First-principles data

HSE06 on r²SCAN geometries predicts that an O atom (bonded to 2 Ga and 1 Zn; 3.31 Å from the defect) at an O vacancy (charge 0; the missing O was bonded to 1 In, 1 Ga and 2 Zn; nearest metals Ga at 1.7 Å, Zn at 1.7 Å, In at 2.6 Å, Zn at 2.8 Å and Ga at 3.7 Å) in a-InGaZnO₄ obtained at a quenching rate of 3 K ps⁻¹ (remark: such values missed their lab check; a learned potential made the glass) has a C_Q(¹⁷O) of 6.30 MHz.